According to r²SCAN, a vacancy of Al in rhombohedral LaAlO3 [R-3c] (net spin 3 μB at charge +2 and 2 μB at charge +1) (remark: the same atoms are lower as another defect; the spin is unsure; such values missed their lab check) has an effective phonon energy (charge +2, along the +2/+1 configuration coordinate) of 17 meV, a relaxation energy (charge +1, from the geometry of charge +2) of 0.83 eV, a Huang Rhys factor (charge +1, from the geometry of charge +2) of 23, an effective phonon energy (charge +1, along the +2/+1 configuration coordinate) of 27 meV and an emission width at 0 K (electron capture at charge +2) of 0.44 eV.